Cu2O in Pn-3m by GGA-PBEsol (remark: doubtful) => elastic constant C11 140.1 GPa, elastic constant C12 125.2 GPa, Voigt-Reuss-Hill Poisson ratio ν_VRH 0.479, longitudinal sound speed in the polycrystalline material 4.686 km s⁻¹, isotropic aggregate VS 0.950 km s⁻¹, Debye temperature ΘD from the average sound velocity 138.8 K; vs measured: C11 121 GPa, C12 100.3 GPa (pulse-echo), Poisson's ratio 0.455 (Cu2O type, Hill average from single-crystal elastic constants, ultrasonic pulse), longitudinal speed of sound 4.5 km/s (single crystal), Debye temperature 188 K